* Al1 Ga1 In3 Sb5 (Cm): hybrid DFT (HSE06) E_f -0.24 eV/atom
* Al1 In1 Se3 (C2/m): r2SCAN+D3(BJ) E_f -0.76 eV/atom
* Au1 Na1 Sn1 Zn2 (I4mm): DFT (r2SCAN) E_f -0.16 eV/atom
* Bi1 Nb1 O4 (I4₁/a): DFT (LDA) (remark: doubtful: it includes the strain energy of another functional's geometry) E_f -2.46 eV/atom